Within rev-vdW-DF2, Al(iPrNC(CH3)NiPr)(CH3)2 on Al-terminated NiAl(100) (iPr-amd: N,N'-diisopropylacetamidinate) (remark: this method missed its lab check; some starts fell apart, so it may be short-lived) is found to have an Ead (negative = bound) of -2.25 eV and an E_f (vs. Al(s), CH4(g), NH3(g), H2(g)) of 4.42 eV.
H2O adsorbed on Ru(0001) precovered with 1.3 hfac per nm² (1.59 nm² cell, hfac: hexafluoroacetylacetonate) was studied in optB88-vdW//rev-vdW-DF2 (remark: the same calculation in rev-vdW-DF2 missed its lab check on clean surfaces), where its Ead (negative = bound) equals -1.20 eV.